First-principles data

[DFT (r2SCAN)] Al (Fm-3m), isolated [110] nanowire with a diameter of 1.28 nm, made, 23 atoms/cell: mean change in bond length after relaxation, relative to the as-cut structure = -0.5 %, maximum internuclear distance across the wire = 12.2 Å